{"formula": "amorphous Al2O3 surface at a coverage of 7.2 OH per nm²", "case": "surface Al atom (bonded to 4 O, and to O of the adsorbate; 1.6 Å below the adsorbate-free surface's top heavy atom) beside intact adsorbed Hf(OMe)4, coverage 0.90 × 10¹⁴ cm⁻²", "xc": "PBEsol ΔSCF on r2SCAN+rVV10 geometries", "remark": "its lab check passed, but had no case like this; one small patch, and a learned potential made the glass; the surface is metastable, as it has a lower form; partly dissociated, with a bond stretched by over 18%; its calibration, in a metal, may not carry over; a bond of the surface opens", "Al 2p3/2 binding energy (referenced to the vacuum level of the adsorbate-free surface, calibrated to one measured line) [eV]": 79.33}